* amorphous Si3N4 film surface with NH2 and NH site densities of 4.3 and 4.3 nm⁻², respectively, reaction N-H* + AlMe2(OiPr) → N-AlMe(OiPr)* + CH4 (AlMe2(OiPr) = isopropoxodimethylaluminium), 1.16 nm² cell, gas at 10 Pa: transition-state theory on r2SCAN+rVV10 (remark: this method missed its lab check on sticking probabilities; its edge-sharing tetrahedra may be unusually reactive; one patch of a glass that a learned potential made; the slab has a lower form; with estimated vibrations) log10 of the first-order pre-exponential factor for reaction of the adsorbed species in s⁻¹ at 250 °C 13.1, common logarithm of the forward reaction rate coefficient (per second, from the adsorbed state) at 250 °C 1.0
* amorphous SiO2 surface with an OH density of 4.1 nm⁻², reaction O-H* + Ru(dmbd)(CO)3 → O-Ru(CO)3(dmbd·H)* (Ru(dmbd)(CO)3 = tricarbonyl(2,3-dimethylbutadiene)ruthenium) at a full inhibitor layer of bis(dimethylamino)dimethylsilane (bound by SiMe2(NMe2)2 + H* → SiC4H12N* + C2H7N; 2.1 per nm²), less one molecule per cell,, 1.45 nm² cell, gas at 10 Pa: transition-state theory on r2SCAN+rVV10 (remark: not checked against measurements; one patch of a glass that a learned potential made; the reference layer relaxed to a lower form; the slab has a lower form; with estimated vibrations) log10 of the first-order pre-exponential factor for reaction of the adsorbed species in s⁻¹ at 250 °C 11.1, common logarithm of the forward reaction rate coefficient (per second, from the adsorbed state) at 250 °C -8.8